At the HSE06 level, Pt on Si's site next to S on Si's site in diamond cubic Si [Fd-3m] (charge 0, spin 1, about C3v symmetry, nucleus: Pt with 3 Si at 2.32 to 2.33 Å and 1 S at 2.42 Å, part of the defect and with the most spin) (remark: transition-metal guests' couplings missed their lab check; the ground state is unsure; sensitive to the k-mesh; rough, as it's sensitive to the k-mesh; the orbital term is left out, and may be large) shows a ¹⁹⁵Pt dipolar hyperfine constant A_dip (A∥ = A_iso + 2A_dip) of -143 MHz.